Calculated properties

formula; space group; system; method; remark; result
α-Al₂O₃(11̄02) following HBr adsorption on the bare surface to θ = 8.2 nm⁻²; -; A = 1.22 nm² per surface cell; r2SCAN+rVV10; "a rebuilt layer, which a real surface needn't reach; from a provisional projection"; "average ICOHP of the H-O bonds for added H coordinated to 1 O -8.72 eV; ICOBI-derived mean bond order of H–O bonds formed by added H having 1 O in the first coordination shell 0.72"
MoF₆(ads) on Si-terminated t-MoSi₂(112) (Cl precoverage = 6.5 nm⁻²); -; lateral cell area: 1.24 nm²; rev-vdW-DF2; "this method missed its lab check on clean surfaces; the surface itself rearranges; the layer rearranges into a higher form than its reference, and a lower one may exist; may include a further rebuilding of the surface"; E_ads (negative if bound) -0.97 eV
initial complex formed between NbF₄I and HI in the gas phase before protolytic cleavage to NbF₃I₂ and HF; -; 2S+1 = 1; ωB97X-D3(BJ); -; "separation of the hydrogen and fluorine atoms between which the reaction forms a bond 2.89 Å; MBO(H–F) for the bond formed during the reaction 0.00"
a-Ga-Zn-O (cation ratio Ga:Zn = 1:1); -; O atom (neighbours Ga at 1.83 Å (which has 4 O), Ga at 1.83 Å (4 O), Zn at 1.95 Å (4 O)), quenched sample no. 5, free of defects, convolved with a 1 eV broadening function, energies calibrated on the observed peak of ZnO; r2SCAN with a full core hole; "such values missed their lab check; a learned potential made the glass"; "O K-edge XANES onset energy at σ = 0.25 Mb 532.91 eV; intensity-weighted mean energy of the O K-edge absorption (528–548 eV) 538.70 eV; O K-edge XANES peak energy (peak 1 of 2) 537.1 eV; E_peak (O K-edge XAS, 2nd of 2 peaks) 544.7 eV"
Sc(acac)3 adsorbed on Al/Sc-terminated Al3Sc(111) precovered with 4.9 CH3 per nm²; -; 2.03 nm² cell, acac: acetylacetonate; r2SCAN+rVV10//rev-vdW-DF2; "the same calculation in rev-vdW-DF2 missed its lab check on clean surfaces; it binds differently on the clean surface"; change in E_ads with respect to the pristine surface (positive = less strongly bound) 1.48 eV
reaction RhCl₃* → RhCl₂* + Cl* on Si-terminated MnP-type RhSi(011) (axes b < a < c) precovered with 20.2 Rh per nm²; -; lateral cell area: 1.58 nm²; harmonic transition-state theory on rev-vdW-DF2; "this method missed its lab check on clean surfaces' barriers; the saddle is mainly another motion than the bond's breaking; may be too fast, as any rise to the separated fragments isn't counted"; base-10 logarithm of the reactive sticking coefficient at 300 °C 0.0
the reaction IrCl(CO)3* → Ir(CO)3* + Cl* on Al/Ir-terminated IrAl(110) precovered with 5.9 Cl per nm²; -; 1.02 nm² cell; RPBE//rev-vdW-DF2; "the layer rearranges into a higher form than its reference, and a lower one may exist; an adsorbed state may be short-lived; the barrier may be far too high, as the top wasn't joined to the reactant; no saddle, as the path falls straight to the products; the reactant is unbound in this method, so this means little"; barrier along the proposed path, relative to the adsorbed reactant 0.46 eV
Ir(CH₂CHCH₂)₃(ads) → Ir(CH₂CHCH₂)₂(CH₂CHCH)(ads) + H(ads) on Ir(111) at a NH precoverage of 3.7 nm⁻²; -; lateral cell area: 1.61 nm²; harmonic transition-state theory on r2SCAN+rVV10//rev-vdW-DF2; "the same calculation in rev-vdW-DF2 missed its lab check on clean surfaces' barriers; counts from the reactant's rearranged layer; the top may be too high, as its layer is in a higher form than the reactant's; the search may have missed a lower arrangement of the layer; the barrier may be far too high, as the top wasn't joined to the reactant; the barrier may be too low, as DFT didn't follow the whole path; any barrier to entering the layer is left out; no saddle, as the path falls straight to the products; may be too fast, as any rise to the separated fragments isn't counted"; log10 of the reactive sticking coefficient at 300 °C, neglecting site blocking by the layer -0.2
CCCHC(CF2)O adsorbed on Al/Cu-terminated θ-CuAl2(101); -; -; rev-vdW-DF2; this method missed its lab check; formation energy referenced to gas-phase CH₄, H₂O, HF and H₂ 7.98 eV
the reaction Ni(C2H4)Cl* → NiCl* + C2H4* on Ni(111); -; -; harmonic transition-state theory on RPBE//rev-vdW-DF2; -; "decadic logarithm of the forward rate coefficient in s⁻¹ at 200 °C 4.8; decadic logarithm of the forward rate coefficient in s⁻¹ at 300 °C 6.0; decadic logarithm of the forward rate coefficient in s⁻¹ at 400 °C 6.9; log10 of the backward rate constant in site⁻¹ s⁻¹ at 300 °C and unit coverages 10.9"
VN; P-6m2; Os migration by the vacancy mechanism, on N's site, paired with a vacancy of N; RPBE on r2SCAN geometries; "not checked against measurements; the host rearranges differently round the pair and the lone vacancy"; binding energy of the solute–vacancy pair (positive values mean binding) 1.72 eV
hafnium oxide; Pca2₁, No. 29; Si–Zr defect pair (Si_Hf–Zr_Hf), charge +1, spin 1/2, about C1 symmetry, nucleus: Hf with 7 O at 2.05 to 2.32 Å, 3.54 Å from the atom with the most spin; PBEsol on HSE06 geometries; the electron may be partly the host's own; Voronoi spin population of the atom -0.001 electrons
RhCl(PF₃)₂* dissociation to Rh(PF₃)₂* + Cl* on Si/Rh(211) with 4.5 Si atoms/nm²; -; lateral cell area: 1.78 nm²; RPBE//rev-vdW-DF2; "the barrier may be far too high, as the path may not begin at the reactant's lowest pose; the barrier may be far too high, as the top wasn't joined to the reactant; no saddle, as the path falls straight to the products"; E_max(proposed path) − E(gas-phase reactant) -2.16 eV
gaseous Co(CO)2(NO)(PMe3)⁺; -; doublet, cation of: dicarbonyl(nitrosyl)(trimethylphosphine)cobalt; ωB97X-D3(BJ); -; "θ(C–Co–P) 95 °; θ(N–Co–P) 93 °"
bare Ru(0001); -; "band of the symmetric Ru-O stretch of O bonded to C and three Ru (mixed with the motion of the slab's own bonds; skeletal bend at Ru bonded to O and 9 Ru; one mode per cell) at the reacting site before the step OMe* → H2C=O* + H* (earlier: OMe is adsorbed alone), 1.0 nm² cell"; r2SCAN+rVV10; -; "average length of the stretching bonds 2.148 Å; Cartesian harmonic force constant k coupling the two atoms along their bond 5.2 eV/Å²; weight of the assigned motion in the band 59 %"
reaction Al(MeCp)Cl2* → Al(MeCp)Cl* + Cl* on Al-terminated D023-ZrAl3(110); -; -; harmonic transition-state theory on RPBE//rev-vdW-DF2; -; "decadic logarithm of the forward rate coefficient in s⁻¹ at 200 °C 12.3; decadic logarithm of the forward rate coefficient in s⁻¹ at 300 °C 12.4; decadic logarithm of the forward rate coefficient in s⁻¹ at 400 °C 12.4; log10 of the backward rate constant in site⁻¹ s⁻¹ at 300 °C and unit coverages 10.7; base-10 logarithm of the reactive sticking coefficient at 300 °C 0.0"
model 3 of an O vacancy near the interface of SiO₂ on polar 4H-SiC faces; -; 0.6 Å into the amorphous SiO2 from interface 1, the Si face, (0001), of 4H-SiC against SiO2, total charge 0, reaction: Si-Si + H2 → Si-H + H-Si; HISS + transition-state theory with a kT/h prefactor; "one path at one site in one model; not checked against measurements"; "base-10 logarithm of the zero-point-corrected forward rate in s⁻¹ at 125 °C -23.1; base-10 logarithm of the zero-point-corrected forward rate in s⁻¹ at 400 °C -8.2; log10 k_r (s⁻¹, ZPE-corrected, T = 125 °C) -5.0; log10 k_r (s⁻¹, ZPE-corrected, T = 400 °C) 2.5"
amorphous Ta₂O₅ bearing 4.7 OH groups per square nanometer; -; "N atom (in C9H24N3Zr; bonded to 2 C and Zr; N-C 1.45 Å, N-Zr 2.03 Å; one of 2 alike) of the adsorbed product of the step O-H* + Zr(NEtMe)4 → O-Zr(NEtMe)3* + HNEtMe, coverage 0.79 × 10¹⁴ cm⁻²"; HSE06 ΔSCF on r2SCAN+rVV10 geometries; "its lab check passed, but had no case like this; one small patch, and a learned potential made the glass; the surface is metastable, as it has a lower form; the product may have lower forms"; N 1s binding energy (referenced to the vacuum level of the adsorbate-free surface, calibrated to one measured line) 402.35 eV
polar o-phase (Pca21) ZrO₂ (001) layer between two grounded Si-terminated WSi₂ (001) contacts; -; 8 cation planes thick, tetragonal WSi2 strained to fit the film, abrupt single-domain model, polarization counted from cubic fluorite, polarized from bottom to top, with one O moved from the film's outermost layer into the electrode at the top interface, one per 53 Å², neutral cell; r2SCAN+rVV10; not checked against measurements; "post-relaxation distance from the vacant lattice site to the closest Zr 1.87 Å; post-relaxation distance from the vacant lattice site to the closest Si 2.73 Å; post-relaxation distance from the vacant lattice site to the closest O 1.92 Å; distance from the moved O to the nearest W after relaxation 2.15 Å; distance from the moved O to the nearest Si after relaxation 1.80 Å"
the third intermediate in the aqueous cleavage of the Sn-O bond of Sn(OH)3-OSn(OH)3 (a cluster model of SnO2) by H3PO4; -; "no further explicit waters, etchant at 1 mol/L, a path on which the metal first binds the new group; at this point: with the bond whole and a new group other than water on the metal"; ωB97M-V/SMD//B3LYP-D4; -; "bond order (Wiberg) of the Sn–O linkage to the departing fragment 0.32; IAO atomic charge at the Sn centre 2.01 e; IAO partial charge of the leaving oxygen atom -0.84 e"
BAs; F-43m; Au on B's site at the As core of the 30° Shockley partial, Burgers vector 1/6⟨112⟩, line along ⟨110⟩, glide plane (111), core structure: glide set, with its core atoms paired along the line, one defect per 13.5 Å of line; r2SCAN; -; "nearest-neighbor distance of Au at the dislocation core, charge state 0 2.35 Å; net atomic charge of Au at the dislocation core from Löwdin population analysis, charge state 0 0.72 e; distance from the dislocation core center to the most stable site, q = 0 1.8 Å; percentage excess in Voronoi volume, in the pristine core, at its preferred site in charge state 0 6.4 %"
amorphous indium gallium zinc oxide with an atomic ratio of In:Ga:Zn = 1:3:2; -; O atom (bonded to 3 In and 1 Zn at 1.90 to 2.47 Å), undefected host, quenched structure no. 6; r2SCAN; "such values missed their lab check; a learned potential made the glass"; "¹⁷O quadrupole coupling constant (C_Q) -2.26 MHz; electric field gradient asymmetry parameter 0.20"
gaseous Si(OEt)2; -; name: diethoxosilicon; binary-encounter-Bethe (BEB) theory on G0W0 levels//ωB97X-D3(BJ); this method missed its lab check; maximum total electron ionization cross section σ_max 18.3 Å²
wurtzite gallium nitride; P6₃mc, No. 186; F at an interstitial site, +1 charge state, 1 × 10²⁰ defects per cm³, excluding scattering by free carriers, isotropic average; r2SCAN + T-matrix and Boltzmann transport; "this method missed its lab check on dopants that give free carriers; the defect's scattering is probably a little low; rough, as an atom is too loosely held to be harmonic; its structure depends on the supercell's size"; "reduction in lattice thermal conductivity at 300 K 57 %; increase in thermal resistivity at 300 K 5.5 m K/kW"